Ru(0001), with a quarter layer of O in hcp hollows (2×2), F atom (bonded to 3 Ru of the surface) of reacted NF3 (split into FN (on Ru) and 2 × F (on Ru)), coverage 0.99 per nm²; RPBE ΔSCF on r2SCAN+rVV10 geometries (remark: not checked against measurements; other products may be lower); core-level F 1s binding-energy shift (relative to F bonded to N in gaseous NF3, after adding the adsorbate-free surface's work function): -6.52 eV
gaseous Al(NH3), name: amminealuminium; binary-encounter-Bethe (BEB) theory on Hartree-Fock orbitals with an ωB97M-V threshold (remark: not checked against measurements; a structure keeps a stray imaginary mode); total electron-impact ionization cross section at 8 eV: 2.79 Å²; total electron-impact ionization cross section at 10 eV: 4.31 Å²; total electron-impact ionization cross section at 12 eV: 5.55 Å²; total electron-impact ionization cross section at 15 eV: 6.78 Å²; total electron-impact ionization cross section at 20 eV: 8.06 Å²; total electron-impact ionization cross section at 30 eV: 9.24 Å²